Calculations on Fe (single atom) / free-standing pristine 1L 1T-PtS<sub>2</sub> (adatom at its binding site) with r²SCAN+rVV10 (remark: the spin state depends on the k-mesh) yield a Hirshfeld moment of Fe of 3.14 μB and a net spin moment of 4 μB.
With r²SCAN+rVV10, we obtain for one Fe atom on free-standing pristine monolayer 1T-PtSe2 (where it lands) (remark: the spin state depends on the k-mesh) a Hirshfeld moment of Fe of 3.26 μB and a net spin moment of 4 μB.